## PtLa₄SeS₂ (P2/m, No. 10), neutral S-site vacancy (site 1 of 2), 32-atom cell
PBEsol results
mean density of states in a window of roughly ±0.4 eV centred on EF: 0.716 states/eV per atom

## Co₈Ti₇Lu (Cmmm, No. 65), middle pair
SevenNet-l3i5 (machine-learned potential) results
E(pair) − E(isolated defects): -0.177 eV

## Mo3WRh8 (Cm)
PBEsol results
polycrystalline longitudinal elastic wave velocity vl: 6.358 km s⁻¹
transverse sound velocity vt of the polycrystalline aggregate: 3.522 km s⁻¹
Debye temperature from elastic constants: 484.8 K

## Al₂Au₂Sr (P4/nmm, No. 129), (100) facet, 8.9 Å film
WC results
electron work function: 3.39 eV

## CdHg3Se4 (Pmn21), I substituting for Se (site 1 of 3), 1 in 16
r²SCAN results
substitution energy: 0.25 eV

## AlNiScO₄ (Imma, No. 74), neutral O-site vacancy (4-fold site), 28-atom cell
r²SCAN+rVV10 results
remark: not the ground state
total spin magnetic moment of the cell: 8 μ_B
largest local magnetic moment (spin contribution): 1.666 μ_B

## Fe₂SrPAs (I4mm, No. 107), Pb dopant on an As site, 1 in 5
HSE06 results
mean density of states in a window of roughly ±0.4 eV centred on EF: 0.302 states/eV per atom

## Mg2Hg4S2Te3Se (Cm)
PBEsol results
mixing energy relative to MgHg₂STe₂ and MgHg₂SSe₂ in the P3m1 structure: -2.813 meV atom⁻¹

## NiNb₂Ge₂ (C2/m, No. 12), (100) facet, 17.1 Å film
r²SCAN results
surface energy σ: 1.88 J/m^2

## SnGe₈C (R3m, No. 160), (112̄0) facet, 5.9 Å film
HSE06 results
electron work function: 4.40 eV

## Nb₂SnBaO₈ (P1̄, No. 2), neutral O-site vacancy (site 2 of 3), 36-atom cell, from the pure elements
HSE06 results
formation enthalpy: 5.53 eV

## H₆SeSBr₂ (R3m, No. 160)
PBEsol+D3 results
remark: doubtful: it relaxed to a cell whose proportions differ from the given one's by over 8%
elastic stiffness constant C33: 23.06 GPa
elastic stiffness constant C44: 12.81 GPa
maximum zone-centre phonon frequency ω_max of the modelled cell: 2039 cm^-1
mixing energy relative to H₃SBr and H₃SeBr in the R3m structure: 1.739 meV atom⁻¹
isotropic Poisson ratio (VRH): 0.312

## Zn₂Au₂LaBa (P3̄m1, No. 164), In dopant on a Zn site, 1 in 8
HSE06 results
substitution energy: -0.15 eV

## Hf6PtGe2 (P31m), Ag substituting for Pt, 1 in 6
HSE06 results
mean density of states in a window of roughly ±0.4 eV centred on EF: 0.596 states/eV per atom

## NiAlMoW₅ (Pmm2, No. 25)
r²SCAN results
compression modulus: 277 GPa

## IrTiSi (Pnma, No. 62)
HSE06 results
mean density of states in a window of roughly ±0.4 eV centred on EF: 0.480 states/eV per atom

## InScYN₃ (Pmmn, No. 59)
HISS results
calculated band-gap energy: 2.81 eV

## Li₂B₂SeS₃ (C2, No. 5)
PBEsol results
electron effective mass m*: 0.41 m0

## ZnCu₂SiSSe₃ (Cm, No. 8), (010) facet, 3.8 Å film
HSEsol results
calculated band-gap energy: 2.91 eV

## ordered InSe₀.₅S₀.₅ (P6₃mc, No. 186), 2D sheet, 2 layers
r²SCAN+D3(BJ) results
hole eff. mass (directional harmonic avg.): 4.992 m0

## layered perovskite potassium tetrafluoronickelate(II), (001) facet, 19.4 Å film
r²SCAN+rVV10 results
remark: not the ground state
net magnetization: 0.29 μB per atom

## scheelite-type yttrium orthovanadate, Ti dopant on a vanadium site, 1 in 4
HSE06 results
calculated largest spacing between adjacent energy levels near the Fermi level: 3.524 eV
calculated HOMO-LUMO gap: 0.215 eV
total spin magnetic moment of the cell: 1 μ_B
largest local magnetic moment (spin contribution): 0.342 μ_B
expt.: undoped YVO4 (I41/amd): optical gap 4.0 eV (approximate absorption edge)

## Tl₅Nb₂S₄Cl₉ (Immm, No. 71), Sn dopant on a Tl site (6-fold site), 1 in 10
r²SCAN results
cell length a: 7.112 Å
lattice parameter b: 9.109 Å
c lattice constant: 16.13 Å
mean dopant-site bond length (CN = 6): 2.885 Å
ΔV/V (per-atom volumes): -2.175 %

## RuCuAl4 (I4/mmm), neutral Al-on-Ru antisite, 24-atom cell
r²SCAN results
average nearest-neighbor outward relaxation at the defect site: 0.011 Å
largest atomic shift in the host crystal: 0.109 Å

## InPd₂Sr (P6₃/mmc, No. 194)
PBEsol results
minimum optical phonon frequency ω_min at the Γ point (imaginary modes negative): 38.57 cm^-1

## CdZn2Se3 (P21/m), sheet, 2 layers
HSE06+D3 results
average nearest-neighbor distance ⟨dNN⟩: 2.538 Å
thickness between the outermost atoms: 8.629 Å
mean interlayer spacing ⟨d⟩: 5.356 Å

## Ga₄Mn₃ (R3̄m, No. 166)
PET-OMat-S (machine-learned potential) results
V/N: 14.7 Å3/atom

## NiZr₄Ge (I422, No. 97), (100) facet, 9.7 Å film
PBEsol results
surface energy σ: 2.22 J/m^2

## MnK₂Cl₄Br₂ (I4/mmm, No. 139)
r²SCAN results
electron effective mass m*: 0.69 m0

## Hf2ZrV2Se10 (C2/m), sheet, 1 layer
HSE06+D3(BJ) results
net magnetization: 0.17 μB per atom

## Ba2Ag3In6 (P-62m), (10-10) surface, 14.9 Å film
HSE06 results
mean density of states in a window of roughly ±0.2 eV centred on EF: 0.303 states/eV per atom

## ordered Zr₀.₈Ti₀.₂C (R3̄m, No. 166), neutral N at an interstitial site, 30-atom cell, from the pure elements
r²SCAN+SOC results
remark: doubtful: it includes the strain energy of another functional's geometry
formation enthalpy: 2.06 eV